Simulation summary

With GGA-PBEsol, we obtain for the point defect Ge_Al in AlTi₃Co₄ in #229 (site fraction 1/4) a D(E) averaged from about 0.4 eV below to about 0.4 eV above EF of 0.915 states/eV per atom, a spin polarization P close to the Fermi level of 19.90 %, a total magnetization of the cell of 8.576 μ_B and a maximum local spin moment of 0.564 μ_B. Calculations on WLiO₃ in #167 with DFT-LDA yield a D(E) averaged from about 0.4 eV below to about 0.4 eV above EF of 0.275 states/eV per atom. With r²SCAN, we obtain for the point defect V_B⁰ in B27-TiB (32 atoms per supercell) a D(E) averaged from about 0.4 eV below to about 0.4 eV above EF of 0.539 states/eV per atom. Calculations on the point defect Hf_Ti in CrTiB₄ in #191 (site fraction 1/4) with r²SCAN yield a D(E) averaged from about 0.4 eV below to about 0.4 eV above EF of 0.310 states/eV per atom, a spin polarization P close to the Fermi level of 60.13 %, a total magnetization of the cell of 8.191 μ_B and a maximum local spin moment of 2.296 μ_B.